Simulation summary

DFT-r2SCAN gives Y₂AlSi₂ (Immm) a r2SCAN resistivity of a square wire of width 8 nm at 300 K of 26.7 μΩ·cm.

DFT-r2SCAN gives Yb₃AlC (Pm3̄m) (remark: the magnetic order is undecided) a magnetization M of 0.45 μB per atom.

DFT-r2SCAN gives Na₂HfF₆ (P3̄1m) (gap: own, wavelength: 589, thickness: 500) a calculated absorption onset relative to the band gap of 0.13 eV, a calculated Kane energy at the minimum direct band gap of 1.91 eV, a variation of the optical absorption onset with polarisation of 0.16 eV, an absorption coefficient at 589 nm of 0.00 per μm, a photovoltaic efficiency limit for an absorber thickness of 500 nm of 0.0 % and a refractive index at a wavelength of 589 nm of 1.47.

DFT-HSE06 predicts that Li₅AgAs₂ (Pmmn) has a magnetization M of 0.00 μB per atom.

r2SCAN+rVV10 gives Rb₂Cu₂ZrSe₄ (C222) a theoretical density of 4.94 g/cm^3, an energy above the lowest-energy combination of other phases of 22 meV/atom and a cohesive energy of 4.11 eV per atom.

DFT-r2SCAN predicts that Sc₂Zr₂N₂S₃ (R3̄m) has a calculated band-gap energy of 0.00 eV.

optB86b-vdW gives ordered In₀.₅Ga₀.₅Br (Pmma) a volume per atom of 29.5 Å³/atom.

DFT-HSE06 gives PdTi₃S₆ (P31m) a calculated Eg^dir of 0.89 eV.

DFT-HSE06 gives BaYAgSe₃ (Cmcm) a calculated band-gap energy of 2.07 eV.

DFT-PBEsol gives CoScN (P4/mmm) a largest site-resolved magnetic moment of 1.04 μB, a saturation magnetization of 0.36 T, an absolute value of the spin polarization at EF of 36 % and a FM stabilisation energy against the most favourable competing order of 28 meV per magnetic atom.

As measured, MgCl2 (R-3m) has a band gap of 9.2 eV. DFT-HSE06 gives β-MgCl2 (P-3m1) a calculated band-gap energy of 6.95 eV.

DFT-r2SCAN gives CaMgPd (Pnma) a ΔEf of -0.60 eV per atom.

DFT-r2SCAN predicts that BaSm₂O₄ (Pnma) has a volume per atom of 16.6 Å³/atom.

DFT-r2SCAN predicts that SrHf₃S₆ (C2/m) has a volume per atom of 24.1 Å³/atom.

r2SCAN+D3, averaged at 300 K predicts that BiI₂Br (Pnma) has an average effective mass of holes of 1.77 m_e.

DFT-HSE06 predicts that Li28Te17 (I-43m) has a calculated band-gap energy of 1.58 eV.